First-principles data

Calculations on a Br-for-Se substitution (Br_{Se}) (next to 3 Ta) in ZrTaSe4 (space group P-3m1) (1 in 16) with vdW-DF3-opt1 yield a density of states within about 0.4 eV of the Fermi energy of 0.373 states/eV per atom.
With HSE06, we obtain for a neutral Ca-on-Al antisite defect (Ca_{Al}) (site 1 of 5) in Ca2AgAl7 (space group P4mm) (40-atom cell) a density of states within about 0.4 eV of the Fermi energy of 0.244 states/eV per atom.